Calculated properties

Task: estimate the DFT-PBEsol result for V2Se3(010) surface (#11) (film 6.5 angstroms in thickness).
Answer: average nearest-neighbor distance 2.341 Å, height difference between the highest and lowest nuclei in the film 5.599 Å and separation of the closest pair of atoms 2.266 Å

Task: estimate the DFT-r2SCAN result for the (100) surface of GaSnBi (I4mm) (12.0 Å film).
Answer: average nearest-neighbor distance 2.961 Å, height difference between the highest and lowest nuclei in the film 10.24 Å and separation of the closest pair of atoms 2.749 Å

Q: What does DFT-r2SCAN give for a nanosheet of VSCl (#12) (2-layer slab)?
A: The largest atomic spin magnetic moment is 1.833 μB.

Task: estimate the r2SCAN+rVV10 result for the point defect Al(In) (next to 2 As and 2 P) in In2Ga5P6As (#1) (on 1 of 4 sublattice sites).
Answer: energy of substitution -0.80 eV

Q: What does DFT (LDA) give for Mg3Y2Sc(110) surface (#123) (film 5.2 angstroms in thickness)?
A: The electronic DOS in a window of about ±0.2 eV centered on the Fermi energy is 1.310 states/eV per atom.

Task: estimate the DFT-HSE06 result for V5CoPt4(110) surface (#123) (film 5.6 angstroms in thickness).
Answer: vacuum work function 4.65 eV

Q: What does MACE-MPA-0 (machine-learned potential) give for MgLaSn(100) surface (#129) (film 18.4 angstroms in thickness)?
A: The γ_surf is 0.81 J m⁻².

Q: What does DFT-r2SCAN give for a (0001) film of Ni2Sn3 (about 11 Å thick, with Co for the outermost Ni)?
A: The magnetization M is 0.22 μB/atom.